Simulation summary

We ran RPBE on Au diffusion along the Σ5 (210)[001] symmetric tilt grain boundary in fcc Cu (remark: the same calculation in r2SCAN missed its lab check) and found that its E$_{seg}$ relative to the most stable bulk Cu site (negative = bound) is -0.47 eV.